First-principles data

[hybrid DFT (HSE06)] Mg2NiO3 (P-3m1), (11-20) facet, 6.0 Å thick film: ionization energy = 5.25 eV
[DFT (LDA)] Pt3S2Te3Se, sheet: computed band gap = 0.43 eV
[hybrid DFT (HSE06)] IrRh (Pmmn), (110) facet, 6.6 Å thick film: work function = 5.15 eV
[DFT (r2SCAN)] MgZrSb2 (P-3m1), point defect Ag_Mg, substitution level 1/9: lattice constant a = 4.137 Å, lattice constant c = 6.891 Å, mean distance from the doped site to its 6 nearest neighbours = 2.936 Å, change in volume per atom = -0.365 %